{"formula": "substitutional B on the Si site 0.5 Å below the Si/Ti-terminated C54-TiSi2(131) surface", "case": "lattice parameters a < b < c", "xc": "RPBE on rescaled rev-vdW-DF2 geometries", "remark": "the same calculation in rev-vdW-DF2 missed its lab check on pure metals; a host atom moved far off its site", "substitutional incorporation energy (B source: gaseous BH3 minus 3/2 H2, Si sink: crystalline Si) [eV]": -0.07, "ΔE_seg (this site minus the equivalent site at 4.6 Å depth) [eV]": -0.92}
{"formula": "substitutional Ru impurity at a lattice site 1.9 Å beneath the (100) surface of Pd", "xc": "RPBE on rescaled rev-vdW-DF2 geometries", "remark": "the same calculation in rev-vdW-DF2 missed its lab check on pure metals", "substitution energy of Ru for Pd relative to bulk Ru and bulk Pd [eV]": 0.51, "ΔE_seg (this site minus the equivalent site at 3.9 Å depth) [eV]": 0.01}
{"formula": "Zn_Ru defect 4.2 Å beneath the CsCl-type RuSi(110) surface with mixed Ru/Si termination", "xc": "RPBE on rescaled rev-vdW-DF2 geometries", "remark": "the same calculation in rev-vdW-DF2 missed its lab check on pure metals", "substitution energy of Zn for Ru relative to bulk Zn and bulk Ru [eV]": 2.78}
{"formula": "F substituting for one Si atom at a depth of 0.4 Å in Si-terminated ZrSi2(021)", "case": "axes c < a < b, F relaxes off the site", "xc": "BEEF-vdW on rescaled rev-vdW-DF2 geometries", "remark": "the same calculation in rev-vdW-DF2 missed its lab check on pure metals", "incorporation energy of F in place of Si (F supplied by gaseous HF minus ½ H2, displaced atom going to crystalline Si) [eV]": -1.12, "ΔE_seg (this site minus the equivalent site at 5.3 Å depth) [eV]": -2.84}
{"formula": "Ga in place of one Si atom 1.9 Å below the Si-terminated NbSi2(10-12) surface", "xc": "RPBE on rescaled rev-vdW-DF2 geometries", "remark": "the same calculation in rev-vdW-DF2 missed its lab check on pure metals", "substitutional incorporation energy (Ga source: gaseous GaH3 minus 3/2 H2, Si sink: crystalline Si) [eV]": -0.35, "ΔE_seg (this site minus the equivalent site at 4.1 Å depth) [eV]": 0.21}
{"formula": "substitutional N impurity at a lattice site 3.1 Å beneath the (100) surface of W", "case": "optimized geometry has N off its nominal site", "xc": "BEEF-vdW on rescaled rev-vdW-DF2 geometries", "remark": "the same calculation in rev-vdW-DF2 missed its lab check on pure metals", "substitutional incorporation energy (N source: gaseous NH3 minus 3/2 H2, W sink: crystalline W) [eV]": 3.14, "ΔE_seg (this site minus the equivalent site at 4.6 Å depth) [eV]": -0.09}
{"formula": "substitutional Ni at the Al site 5.5 Å below the Al-terminated γ-TiAl(110) surface", "case": "orientation given in four-atom-cell notation", "xc": "r²SCAN+rVV10 on rescaled rev-vdW-DF2 geometries", "remark": "the same calculation in rev-vdW-DF2 missed its lab check on pure metals; the slab may have a lower magnetic state", "formation energy of substitutional Ni with respect to elemental solid Al and ferromagnetic bulk Ni [eV]": 0.59}
{"formula": "P in place of one Mo atom 0.7 Å below the Mo(111) surface", "xc": "rev-vdW-DF2", "remark": "this method missed its lab check on pure metals", "substitutional incorporation energy (P source: gaseous PH3 minus 3/2 H2, Mo sink: crystalline Mo) [eV]": -1.73, "ΔE_seg (this site minus the equivalent site at 5.2 Å depth) [eV]": -1.71}
{"formula": "C substituting for one Rh atom 4.5 Å beneath the stepped Rh(211) surface", "case": "optimized geometry has C off its nominal site", "xc": "BEEF-vdW on rescaled rev-vdW-DF2 geometries", "remark": "the same calculation in rev-vdW-DF2 missed its lab check on pure metals", "substitution energy of C for Rh (C referenced to gas-phase CH4 minus 2 H2, Rh to solid Rh) [eV]": 3.46}
{"formula": "Ga substituting for one Si atom at a depth of 1.4 Å in Si-terminated NiSi2(111)", "xc": "r²SCAN+rVV10 on rescaled rev-vdW-DF2 geometries", "remark": "the same calculation in rev-vdW-DF2 missed its lab check on pure metals", "substitutional incorporation energy (Ga source: gaseous GaH3 minus 3/2 H2, Si sink: crystalline Si) [eV]": -1.53, "ΔE_seg (this site minus the equivalent site at 4.6 Å depth) [eV]": 0.32}
{"formula": "N substituting for one Ru atom 0.8 Å beneath the stepped Ru(10-15) surface", "case": "optimized geometry has N off its nominal site", "xc": "r²SCAN+rVV10 on rescaled rev-vdW-DF2 geometries", "remark": "the same calculation in rev-vdW-DF2 missed its lab check on pure metals; metastable, as a structure with a displaced host atom lies over 1 eV lower", "substitutional incorporation energy (N source: gaseous NH3 minus 3/2 H2, Ru sink: crystalline Ru) [eV]": 2.08, "ΔE_seg (this site minus the equivalent site at 3.9 Å depth) [eV]": -1.71}
{"formula": "Br substituting for one Si atom at a depth of 0.3 Å in Ni/Si-terminated NiSi(111)", "case": "indexed with b < a < c, Br off-site after relaxation", "xc": "BEEF-vdW on rescaled rev-vdW-DF2 geometries", "remark": "the same calculation in rev-vdW-DF2 missed its lab check on pure metals", "incorporation energy of Br in place of Si (Br supplied by gaseous HBr minus ½ H2, displaced atom going to crystalline Si) [eV]": -0.32, "ΔE_seg (this site minus the equivalent site at 4.9 Å depth) [eV]": -3.59}
{"formula": "one germanium atom incorporated on the molybdenum sublattice of Mo3Si at 0.6 Å below the silicon-terminated (110) face", "xc": "RPBE on rescaled rev-vdW-DF2 geometries", "remark": "the same calculation in rev-vdW-DF2 missed its lab check on pure metals", "substitution energy of Ge for Mo relative to bulk Ge and bulk Mo [eV]": 1.06, "ΔE_seg (this site minus the equivalent site at 4.1 Å depth) [eV]": -0.63}
{"formula": "In substituting for one Si atom at a depth of 3.1 Å in Si-terminated PtSi(011)", "case": "indexed with b < a < c", "xc": "rev-vdW-DF2", "remark": "this method missed its lab check on pure metals", "substitutional incorporation energy (In source: gaseous InH3 minus 3/2 H2, Si sink: crystalline Si) [eV]": -1.46, "ΔE_seg (this site minus the equivalent site at 5.1 Å depth) [eV]": -0.01}
{"formula": "one nitrogen atom incorporated on the silicon sublattice of ScSi at 0.4 Å below the scandium-terminated (010) face", "case": "axes c < a < b, N relaxes off the site", "xc": "rev-vdW-DF2", "remark": "this method missed its lab check on pure metals; run without spin, though it may be magnetic; a host atom moved far off its site", "substitutional incorporation energy (N source: gaseous NH3 minus 3/2 H2, Si sink: crystalline Si) [eV]": 1.02, "ΔE_seg (this site minus the equivalent site at 5.4 Å depth) [eV]": -0.54}
{"formula": "one As-for-Si substitution 0.5 Å deep in tetragonal MoSi2(112) with Si termination", "xc": "BEEF-vdW on rescaled rev-vdW-DF2 geometries", "remark": "the same calculation in rev-vdW-DF2 missed its lab check on pure metals", "substitutional incorporation energy (As source: gaseous AsH3 minus 3/2 H2, Si sink: crystalline Si) [eV]": -1.01, "ΔE_seg (this site minus the equivalent site at 4.4 Å depth) [eV]": -1.02}